Computed values

At the PBE0-D3(BJ)//ωB97X-D3(BJ) level, the gas-phase dissociative ionization e⁻ + GeMe3(CH2tBu) → GeMe2(CH2tBu)⁺ + CH3 + 2 e⁻ (remark: not checked against measurements) shows a thermochemical threshold energy at 0 K of 9.28 eV.
At the DFT-PBEsol level, Ru(0001) with a top layer of composition Ru0.75Cu0.25 (remark: the added element's arrangement is assumed) shows a work function of 5.0 eV.
According to r2SCAN+rVV10, hexafluorobutadiene adsorbed on hydroxylated wurtzite ZnO(10-10), with 3.0 terminal OH, 3.0 bridging OH and 3.0 H2O per nm² (non-dissociative adsorption, θ = 0.75 nm⁻²) (remark: not checked against measurements; at best metastable, as a reacted form is lower in r2SCAN+rVV10) has an adsorption energy (negative if bound) of -0.55 eV.
At the ωB97M-V/C-PCM//B3LYP-D4 level, the aqueous cleavage of the Hf-O bond of Hf(OH)3-OY(OH)2(H2O) (a cluster model of doped or mixed HfO2) by OH⁻ (with 3 extra water molecules treated explicitly, 1 mol L⁻¹ etchant, via hydrolysis) (remark: this method missed its lab check; the metal has fewer neighbors than in many solids, so may react far more easily than its film; the metal may hold too few waters; ωB97M-V's barriers on metals are below measured ones; forms with a further bridge, which can be much lower, were left out) shows a Gibbs energy barrier at 25 °C (largest rise from the reactants or any minimum reached first) of 80.6 kJ/mol and a log10 of the Eyring rate per bond in s⁻¹ (25 °C, 1 mol/L of etchant) of -1.3.
According to DD-r2SCAN, As on Ge's site next to P on Ge's site in diamond-cubic Ge (space group Fd-3m) (in its lowest form at each charge) (remark: the pair may not be bound) has a transition level above valence band (+1/0) of 0.32 eV, a pressure coefficient of the transition level's height above the valence band (+1/0) of -5 meV/GPa and a pressure coefficient of the transition level's depth below the conduction band (+1/0) of 54 meV/GPa.
At the ωB97M-V//ωB97X-D3(BJ) level, the gas-phase dissociative electron attachment e⁻ + CrMe → Cr⁻ + CH3 (remark: not checked against measurements) shows a thermochemical threshold energy at 0 K of 1.41 eV.
At the LAK on r2SCAN geometries level, an O atom (bonded to 3 In and 1 Ga at 1.87 to 2.22 Å) in amorphous mixed oxide of indium, gallium and zinc in the atomic proportions 4:2:3 (pristine structure from quench run 3) (remark: such values missed their lab check; a learned potential made the glass) shows a quadrupole coupling C_Q of ¹⁷O of -2.13 MHz.
At the a collision-limit estimate on r2SCAN-D4//PBE0-D3(BJ) level, the gas-phase reaction ScCl2(OSiMe3) → ScCl2 + OSiMe3 (remark: not checked against measurements) shows a log10 of an upper bound on the high-pressure rate constant in s⁻¹ (200 °C) of -41.4, a log10 of an upper bound on the high-pressure rate constant in s⁻¹ (300 °C) of -30.8 and a log10 of an upper bound on the high-pressure rate constant in s⁻¹ (400 °C) of -23.4.
At the hybrid DFT (HSE06) level, the Si_Hf defect in ZrHfO4 (space group No. 7) (polar orthorhombic phase, Hf and Zr in alternate (001) planes, charge -1, spin 1/2, about C1 symmetry, nucleus: O with 1 Si at 1.67 Å, 1 Hf at 2.17 Å and 1 Zr at 2.24 Å, 1.67 Å from the atom with the most spin) (remark: the sign means little, as η is near 1) shows a quadrupole coupling eQVzz/h of ¹⁷O of -3.15 MHz and a field-gradient asymmetry η of 0.99.
At the transition-state theory on rev-vdW-DF2//r2SCAN+rVV10 level, WF6 adsorbed on OH-terminated amorphous Al2O3 (7.2 OH nm⁻²) (1.11 nm² supercell) (remark: not checked against measurements; includes a surface proton's move; one patch of a glass that a learned potential made; the slab has a lower form) shows a Arrhenius activation energy of molecular desorption (250 °C) of 1.29 eV, a log10 of the rate constant of molecular desorption in s⁻¹ (150 °C) of 3.3, a log10 of the rate constant of molecular desorption in s⁻¹ (250 °C) of 6.2, a log10 of the rate constant of molecular desorption in s⁻¹ (350 °C) of 8.2 and a log10 of the rate constant of molecular desorption in s⁻¹ (450 °C) of 9.6.
According to r2SCAN-D4//PBE0-D3(BJ), the gas-phase reaction [BeMe2]2 → 2 BeMe2 (remark: not checked against measurements) has a dissociation enthalpy at 298 K of 79.6 kJ/mol.
At the a collision-limit estimate on ωB97M(2)//PBE0-D3(BJ) level, the gas-phase reaction ScCl2I → ScCl2 + I (remark: not checked against measurements) shows a log10 of an upper bound on the high-pressure rate constant in s⁻¹ (200 °C) of -22.4, a log10 of an upper bound on the high-pressure rate constant in s⁻¹ (300 °C) of -15.7 and a log10 of an upper bound on the high-pressure rate constant in s⁻¹ (400 °C) of -10.9.
At the ωB97M-V//ωB97X-D3(BJ) level, gaseous CF2ClCF2 (remark: not checked against measurements) shows an adiabatic electron affinity (the anion is in loosely held pieces) of 2.48 eV.
According to transition-state theory on optB88-vdW//r2SCAN+rVV10, the reaction HfCl4 → HfCl3* + Cl* at a full inhibitor layer of butanal (bound by butanal → C4H7O* + ½ H2; 5.6 per nm²) on bare TiN(100) surface (in-plane cell area 1.78 nm², pressure of the gas 10 Pa) (remark: not checked against measurements; an unconfirmed saddle; other bonds change too; with estimated vibrations) has a Arrhenius activation energy of the reaction from the adsorbed state (250 °C) of 0.05 eV, a log10 of the rate constant of the reaction from the adsorbed state in s⁻¹ (250 °C) of 11.2, a log10 of the reverse rate constant in s⁻¹ (250 °C) of 5.5 and a log10 of the forward rate per site in s⁻¹, ignoring the reverse reaction (250 °C) of 3.2.
At the BEEF-vdW on rev-vdW-DF2 geometries level, an ordered monolayer of the alcohol C12H26O (R-OH → RO* + ½ H2, R = dodecyl) on bare Cu(111) surface (surface density 3.64 molecules per nm², 1 in each cell) (remark: not checked against measurements) shows a reaction energy per molecule (from the uncoated surface and the gas, negative if favourable) of -0.81 eV and a work function of the uncoated surface of 4.99 eV.
According to DFT (r2SCAN), an O atom (bonded to 1 In, 1 Ga and 2 Zn; 3.85 Å from the defect) at an O vacancy holding one H (charge +1; as H on metal; the missing O was bonded to 1 In, 1 Ga and 2 Zn; nearest metals Ga at 1.9 Å, In at 2.2 Å, Zn at 2.3 Å, Zn at 2.5 Å and Zn at 3.6 Å) in a-InGaZnO4 (cooling rate 270 K/ps) (remark: not checked against measurements; a learned potential made the glass; includes a lasting rearrangement of the glass; without the cell's charged background, about 0.2 eV higher per unit of positive charge; with the core hole its sign may differ) has an initial-state O 1s binding-energy shift (relative to its element's mean in the defect-free film) of 0.48 eV and an initial-state O 1s binding-energy shift (relative to the same atom without the defect) of 0.32 eV.